| Crystal | Space group | System | Method | Atomic volume [Å³ per atom] |
|---|---|---|---|---|
| Ni3Cu3Sn2 | R-3m | at 2.5 GPa | MACE-MPA-0 (machine-learned potential) | 13 |
| thallium bismuth selenide | No. 166 | - | r²SCAN+rVV10 | 30 |
| ScGe2NbO6 | Amm2 | -1% biaxial strain in the (001) plane | PBE | 14 |
| In5Sb4Bi | I-4m2 | - | LDA | 35 |